| crystal | theory | remark | result |
|---|---|---|---|
| molybdenum disilicide (001) [I4/mmm]/magnesium bismuthate (100) [P42/mnm] contact | r2SCAN+rVV10 with HSE06 band edges | this method failed a lab check: a barrier's change between two metals on one substrate | electron Schottky barrier -0.60 eV; hole Schottky barrier 1.66 eV |
| crystalline Ru3Ir on amorphous ZrO2 with 7 O/nm² between them | r2SCAN | a learned potential made the glass | vacuum WF of the gate electrode with the dielectric removed 6.235 eV; W_sep (unrelaxed) 1.613 J/m2 |
| Im-3m Ta(110) on P-43m Cu3NbSe4(110) | r2SCAN+rVV10 | this method failed a lab check: work of separation | W_sep 2.57 J/m2 |
| PtSr in contact with a-HfO2 | r2SCAN | a learned potential made the glass; this method failed a lab check: effective work function on HfO₂ | effective metal work function 3.439 eV |
| In0.25Ga0.75As0.25P0.75/Al0.5Ga0.5As0.5625P0.4375 heterostructure, coherently strained to (001)-oriented GaAs | HSE06 + SOC | - | conduction band offset Ec(second layer) − Ec(first layer) -0.028 eV; valence band offset Ev(first layer) − Ev(second layer) 0.136 eV; calculated Eg(first layer) 1.757 eV; calculated Eg(second layer) 1.864 eV |
| P63/mmc Cr2AlC(0001) on P4/nmm NdSF(001) | r2SCAN+rVV10 with HSE06 band edges | this method failed a lab check: a barrier's change between two metals on one substrate; 4f levels left out | electron Schottky barrier -0.15 eV; hole Schottky barrier 2.21 eV |
| Tl(0001) on LaScO3(100) (orthorhombic perovskite structure) | r2SCAN+rVV10 | this method failed a lab check: a work of adhesion's change between two substrates | W_sep 0.62 J/m2; Wad (capped at 2γ_metal) 0.62 J/m2; angle of contact 71 degrees |
| rhodium(111) [Fm-3m]/GST(0001) [P-3m1] contact | r2SCAN+rVV10 with HSE06 band edges | this method failed a lab check: a barrier's change between two metals on one substrate | electron Schottky barrier 0.10 eV; hole Schottky barrier 0.23 eV |